With r2SCAN meta-GGA, we obtain for CsCu2F6 [I4_1/amd] a density of 4.67 g/cm³, an energy above competing phases of -46 meV/atom, a cohesive energy of 3.67 eV/atom and a states at Fermi level of 0.11 per eV per atom.
With r2SCAN meta-GGA, we obtain for NpCu2Ge2 [I4/mmm] a density of 9.85 g/cm³, an energy above competing phases of -91 meV/atom, a cohesive energy of 4.43 eV/atom and a states at Fermi level of 0.26 per eV per atom.
With DFT (PBE), we obtain for ScNbGa [I4/mmm] a density of 5.93 g/cm³, an energy above competing phases of 2 meV/atom, a cohesive energy of 5.00 eV/atom and a states at Fermi level of 0.70 per eV per atom.
Calculations on Mn2Ni4GaAl [P4/mmm] with r2SCAN meta-GGA yield a density of 7.65 g/cm³, an energy above competing phases of 0 meV/atom, a cohesive energy of 4.39 eV/atom and a states at Fermi level of 0.36 per eV per atom.
With r2SCAN+rVV10, we obtain for NaIrS2 [R-3m] a density of 6.66 g/cm³, an energy above competing phases of 15 meV/atom and a cohesive energy of 4.55 eV/atom.
With r2SCAN meta-GGA, we obtain for LiO3 [P4_2nm] a density of 2.03 g/cm³ and a cohesive energy of 3.12 eV/atom.
Calculations on Pb2SnS4 [Pbam] with r2SCAN meta-GGA yield a density of 5.98 g/cm³, an energy above competing phases of 6 meV/atom and a cohesive energy of 3.53 eV/atom.
With r2SCAN+rVV10, we obtain for BiPd2O4 [I4_1/a] a density of 9.38 g/cm³, an energy above competing phases of -34 meV/atom, a cohesive energy of 4.18 eV/atom and a states at Fermi level of 0.55 per eV per atom.
With r2SCAN meta-GGA, we obtain for Tl7CuF9 [C2/m] a density of 8.01 g/cm³ and a cohesive energy of 3.37 eV/atom.
With r2SCAN meta-GGA, we obtain for Ho6Ir2Au [P-6] a density of 11.98 g/cm³, an energy above competing phases of 55 meV/atom and a states at Fermi level of 0.88 per eV per atom.
Calculations on MgWO4 [Imm2] with DFT (PBE) yield a density of 2.46 g/cm³, an energy above competing phases of 30 meV/atom and a cohesive energy of 6.14 eV/atom. Measurements on MgWO4 (P2/c) find a density of 6.89 g/cm³.
Calculations on NiFeO(PO4) [C2/c] with r2SCAN+U yield a density of 4.29 g/cm³ and an energy above competing phases of 12 meV/atom.
Calculations on Lu7Ir2Te2 [Imm2] with r2SCAN meta-GGA yield a density of 11.27 g/cm³, a cohesive energy of 5.47 eV/atom and a states at Fermi level of 0.48 per eV per atom.
Calculations on Fe5Al4 [I4/mmm] (spin-paired calculation) with r2SCAN meta-GGA yield a density of 5.99 g/cm³, a cohesive energy of 3.93 eV/atom and a states at Fermi level of 0.988 per eV per atom.
Calculations on MnCrTe2I [Pnma] with r2SCAN meta-GGA yield a density of 5.69 g/cm³, an energy above competing phases of 43 meV/atom and a cohesive energy of 3.07 eV/atom.
Calculations on LuAuSe2 [Pnnm] with r2SCAN+rVV10 yield a density of 9.12 g/cm³, an energy above competing phases of 95 meV/atom and a cohesive energy of 4.66 eV/atom.